Computed values

crystal & space group & functional & result \\
\hline
Zr$_{3}$MoC$_{4}$ & I4/mmm, tetragonal & HSE06 & E$_{form}$ -0.7 eV atom⁻¹ \\
VAsO5 & P4/nmm & TASK & calculated band-gap energy 2.5 eV \\